tetragonal RbWO₂F₂ (space group P4/mmm); r2SCAN+rVV10 (remark: the magnetic order is undecided); largest atomic magnetic moment 0.38 μB; μ_0M_s 0.10 T; magnitude of the spin polarization at the Fermi level 66 %; energy of the lowest non-ferromagnetic order relative to the ferromagnetic state 0.0 meV per magnetic atom
rhombohedral LiNi₂FeO₆ (space group R3̄); r2SCAN+U (remark: the magnetic order is undecided); largest atomic magnetic moment 3.99 μB; μ_0M_s 0.00 T; energy of the lowest non-ferromagnetic order relative to the ferromagnetic state 0.0 meV per magnetic atom
monoclinic RbMnS₂ (space group C2/c); r2SCAN+rVV10; largest atomic magnetic moment 3.19 μB; μ_0M_s 0.00 T; energy of the lowest non-ferromagnetic order relative to the ferromagnetic state -170 meV per magnetic atom
trigonal MnCuAs₂ (space group P3̄m1); r2SCAN meta-GGA; largest atomic magnetic moment 3.34 μB; μ_0M_s 0.00 T; magnitude of the spin polarization at the Fermi level 0.0 %; energy of the lowest non-ferromagnetic order relative to the ferromagnetic state -21 meV per magnetic atom
Heusler Ru2MnSi (space group Fm-3m); r2SCAN meta-GGA; largest atomic magnetic moment 3.29 μB; μ_0M_s 0.00 T; magnitude of the spin polarization at the Fermi level 0.0 %; energy of the lowest non-ferromagnetic order relative to the ferromagnetic state -79 meV per magnetic atom
orthorhombic BaHo₂NiO₅ (space group Immm); r2SCAN meta-GGA (remark: 4f moments left out); largest atomic magnetic moment 1.54 μB; μ_0M_s 0.00 T; energy of the lowest non-ferromagnetic order relative to the ferromagnetic state -87 meV per magnetic atom
monoclinic VO(OH)₂ (space group C2/c); r2SCAN+rVV10; largest atomic magnetic moment 0.71 μB; μ_0M_s 0.00 T; energy of the lowest non-ferromagnetic order relative to the ferromagnetic state -2.5 meV per magnetic atom
monoclinic Nb₅As₂I₈ (space group C2/m); r2SCAN+rVV10 (remark: the magnetic order is undecided); largest atomic magnetic moment 0.43 μB; μ_0M_s 0.02 T; magnitude of the spin polarization at the Fermi level 65 %; energy of the lowest non-ferromagnetic order relative to the ferromagnetic state 0.6 meV per magnetic atom
Li3TmCuO4 (space group P-1); DFT (PBEsol) (remark: 4f moments left out); largest atomic magnetic moment 0.53 μB; μ_0M_s 0.00 T; energy of the lowest non-ferromagnetic order relative to the ferromagnetic state -11 meV per magnetic atom
orthorhombic ZrMnSi (space group Pnma); r2SCAN meta-GGA; largest atomic magnetic moment 3.23 μB; μ_0M_s 0.00 T; magnitude of the spin polarization at the Fermi level 0.0 %; energy of the lowest non-ferromagnetic order relative to the ferromagnetic state -71 meV per magnetic atom
cubic Ti₃InN (space group Pm3̄m); r2SCAN meta-GGA; largest atomic magnetic moment 0.38 μB; μ_0M_s 0.00 T; magnitude of the spin polarization at the Fermi level 0.0 %; energy of the lowest non-ferromagnetic order relative to the ferromagnetic state -14.4 meV per magnetic atom
WTcRh2 (space group P4/mmm); r2SCAN meta-GGA; largest atomic magnetic moment 0.47 μB; μ_0M_s 0.10 T; magnitude of the spin polarization at the Fermi level 1 %; energy of the lowest non-ferromagnetic order relative to the ferromagnetic state 5.6 meV per magnetic atom
orthorhombic Y₃MgN (space group Cmcm); r2SCAN+rVV10; largest atomic magnetic moment 0.09 μB; μ_0M_s 0.08 T; magnitude of the spin polarization at the Fermi level 16 %
tetragonal LaYTc₄Si₄ (space group P4/mmm); r2SCAN meta-GGA (remark: the magnetic order is undecided); largest atomic magnetic moment 0.32 μB; μ_0M_s 0.00 T; magnitude of the spin polarization at the Fermi level 0.0 %; energy of the lowest non-ferromagnetic order relative to the ferromagnetic state -1 meV per magnetic atom
tetragonal HfTiSi (space group P4/nmm); r2SCAN meta-GGA; largest atomic magnetic moment 0.62 μB; μ_0M_s 0.00 T; magnitude of the spin polarization at the Fermi level 0.0 %; energy of the lowest non-ferromagnetic order relative to the ferromagnetic state -7.6 meV per magnetic atom
MgMn2F6 (space group R3); PBE+U; largest atomic magnetic moment 4.28 μB; μ_0M_s 0.00 T; energy of the lowest non-ferromagnetic order relative to the ferromagnetic state -12 meV per magnetic atom